Computed values

rubidium thallium chloride RbTl5Cl6 (space group #12) by HSE06 hybrid DFT => calculated E_g 3.57 eV
AgBSe2 (space group #122) by r2SCAN meta-GGA => C11 123 GPa, C12 64.9 GPa, C13 66.5 GPa, C33 85.1 GPa, C44 0.0 GPa, C66 33.7 GPa
CeNi2Sn intermetallic (space group #51) by r2SCAN meta-GGA => calculated electronic band gap E_g with SOC included 0.00 eV
Cs2RbScCl6 (space group Fm-3m) by r2SCAN+rVV10 => calculated E_g 4.60 eV
C4H8AgBF4S2 (space group P-1) by r2SCAN+rVV10 => ⟨V_Bader⟩(Ag) 21.5 Å3, ⟨V_Bader⟩(B) 1.0 Å3, ⟨V_Bader⟩(C) 9.0 Å3, ⟨V_Bader⟩(H) 5.9 Å3, ⟨V_Bader⟩(S) 20.0 Å3, ⟨V_Bader⟩(F) 15.7 Å3
Ag3Zn4Al2 intermetallic (space group #12) by r2SCAN meta-GGA => mean Bader effective charge Q_B of Ag -0.67 e, mean Bader effective charge Q_B of Zn 0.05 e, mean Bader effective charge Q_B of Al 0.90 e
NaFeCmWO6 (space group #4) by r2SCAN+U shifted to the HSE06 gap => calculated absorption onset relative to the band gap 0.10 eV, photon energy at which the direct absorption coefficient reaches 10 μm⁻¹ 2.67 eV, direct contribution to the absorption coefficient at 589 nm 0.00 per μm, photovoltaic efficiency limit of a 0.5 μm film from direct optical transitions 11.8 %
Sc5Rh6Au (space group Immm) by r2SCAN meta-GGA => ε_2 at 3 eV excluding the intraband (Drude) term 12, ε_2 at 5 eV excluding the intraband (Drude) term 13